First-principles data

Cd1 Na2 S3 Se1 Si1 (space group #36) / DFT (PBEsol) / hole eff. mass (directional harmonic avg.) 1.100 m₀ / total-energy difference E − E(ordered Cm) -1.017 meV per atom
Cr1 F6 Rb1 Zn1 (space group #149) / DFT (PBEsol) / Voigt–Reuss–Hill shear modulus 15.41 GPa / E_VRH 40.79 GPa / C11 76.14 GPa / C12 40.56 GPa / C13 23.55 GPa / C33 42.76 GPa